At the r2SCAN+rVV10 level, LiBiCl4 (P-1) shows a lowest optical phonon frequency at Γ of 43 cm⁻¹, a highest zone-centre vibrational frequency including the LO shift of 306 cm⁻¹ and a mean polar phonon frequency of 96 cm⁻¹.
At the r2SCAN level, ScAu (Pm-3m) shows a majority-minus-minority spin polarisation of the current of 0.0 %, a lowest Drude plasma frequency in any crystal direction of 5.90 eV, a largest principal plasma frequency of 5.90 eV, a ρ0λ of 9.7 10⁻¹⁶ Ω m², a product of bulk resistivity and mean free path along the most favourable axis of 9.7 10⁻¹⁶ Ω m² and a ρ0λ along the worst transport axis of 9.7 10⁻¹⁶ Ω m².
According to r2SCAN+rVV10, with polar phonons by Feynman's polaron, Sc2Se2S (Immm) has a phonon-renormalised electron mass (Fröhlich polaron) of 0.516 m₀ and a hole large-polaron effective mass of 0.384 m₀.
At the r2SCAN level, PON (Pna21) shows a density of 2.72 g/cm3, a ΔE vs. competing phases of -52 meV per atom and an energy of cohesion of 4.95 eV per atom.
At the PBE level, CuIrTe3 (R3m) shows a density of 8.34 g/cm3, a ΔE vs. competing phases of 68 meV per atom, an energy of cohesion of 3.75 eV per atom and a total density of states (TDOS) at EF of 0.78 per eV per atom.
According to r2SCAN, BiNbO4 (Pnna) has a high-frequency dielectric constant of 5.55, a min. optical phonon freq. of 19 cm⁻¹, a highest zone-centre vibrational frequency including the LO shift of 882 cm⁻¹, a highest principal index of refraction of 2.40 and a maximum principal value of the niobium Born effective charge tensor of 7.71 e.
According to PBEsol, LiMg2In3 (Pmma) has a density of 5.15 g/cm3 and a total density of states (TDOS) at EF of 0.34 per eV per atom.
At the anisotropic Eliashberg theory in PBEsol level, La3Th2 (R-3m) shows an anisotropic Eliashberg Tc of 8.8 K.
At the phonons alone in r2SCAN, at 300 K level, HfZnAl2 (P4/mmm) shows an electron λ_mfp (300 K, r2SCAN) of 23.5 nm.
At the HSE06, on the structure from r2SCAN+D4, of the electrons alone, at long wavelengths level, ScOI (Pmmn) shows a n_HSE06 of 2.059 and an optical birefringence from the HSE06 hybrid functional of 0.306.
At the r2SCAN level, Tb2MgPd (P4/mmm) (remark: 4f levels left out) shows a theoretical band-gap energy of 0.00 eV.
According to r2SCAN, Ce2N2S (P-3m1) has a Debye sound velocity of 3.49 km/s, a highest acoustic velocity v_max over all propagation directions of 5.83 km/s, a minimum acoustic velocity v_min over all propagation directions of 2.90 km/s, a polycrystalline specific acoustic impedance ρv_L of 36.1 MRayl and a Cahill–Watson–Pohl κL,min at room temperature of 0.87 W/m-K.
According to r2SCAN, NaB2P2 (P-3m1) has a volume per atom of 13.8 Å^3/atom.
According to r2SCAN, CaMg2N2 (P-3m1) (temperature: 300, carriers: holes, doping: 19) has an ε∞ (AMSET input) of 5.2, an AMSET input static dielectric constant ε0 of 15.7, an effective polar-optical-phonon (POP) energy of 61 meV and a longitudinal elastic constant supplied to AMSET of 220 GPa.
According to r2SCAN+rVV10, TiTcRuSb (F-43m) has a density of 10.01 g/cm3, an energy of cohesion of 5.80 eV per atom and a total density of states (TDOS) at EF of 0.012 per eV per atom.
According to r2SCANh, BaVO3F (Pnma) has a magnetic moment of 0.00 μB per atom.
At the at 1064 nm, r2SCAN carried to HSE06's gap by Miller's rule level, Cs2LiVO4 (Pmn2_1) (wavelength: 1064) shows a largest effective NLO coefficient among phase-matching directions at 1064 nm of 0.00 pm/V, a d_eff²/n³ for phase-matched SHG at 1064 nm of 0.00 pm²/V², a d_powder(1064 nm) of 2.34 pm/V and a largest second-harmonic d coefficient for all-parallel polarisations at a fundamental wavelength of 1064 nm of 3.21 pm/V.
At the r2SCAN+rVV10, averaged at 300 K level, half-Heusler ZrIrAs (F-43m) shows a ⟨mh*⟩ of 0.50 m₀.
At the r2SCAN level, CaRu2Ge2 (I4/mmm) shows a width of the hyperbolic energy window of 0.00 eV, a chroma C* of 4, a perceptual lightness L* of 72, a color coordinate a* of 1, a CIE b* of 4 and a lowest principal plasma energy of 2.21 eV.
At the r2SCAN+rVV10 level, CsLiMoO4 (Cm) shows a volume per atom of 19.8 Å^3/atom.
At the r2SCAN+rVV10 level, 1T-ZrS2 shows a formation energy of -1.80 eV per atom. Experimentally, it has a formation enthalpy of -577.4 kJ/mol (hexagonal, 298 K).
According to HSE06, AlTeBr (P6_3mc) has a theoretical smallest direct gap of 3.70 eV.
According to r2SCAN, of the electrons alone, at long wavelengths, Ba2ScPaO6 (I4/m) has a n of 2.078 and a birefringence Δn of 0.018.
At the r2SCAN, of the electrons alone, at long wavelengths level, CsRb2LuF6 (P2_1) shows a n of 1.442 and a birefringence Δn of 0.005.